Crystal; Space group; Case; Functional; Isomeric shift of Sn referred to CaSnO3 or SnO2 [mm/s]; Quadrupolar splitting for Sn [mm/s]; Principal component of the electric field gradient at the tin site [×10²¹ V/m²]; Asymmetry parameter of the electric field gradient at Sn
Pd8Sn; I4/mmm; 119Sn nuclear gamma resonance (NGR) spectrum; r2SCAN meta-GGA; 1.38; -0.11; 1.29; 0.00
AgBiSnTe3; P21/m; 119Sn Mössbauer spectrum; r2SCAN+rVV10; 3.59; -0.54; 6.40; 0.24
MgScSnZn; Pmmm; 119Sn nuclear gamma resonance (NGR) spectrum; r2SCAN meta-GGA; 1.84; -1.44; 16.4; 0.59
Mg6Rh5Sn; Immm; 119Sn nuclear gamma resonance (NGR) spectrum; r2SCAN meta-GGA; 1.77; -1.08; 12.8; 0.34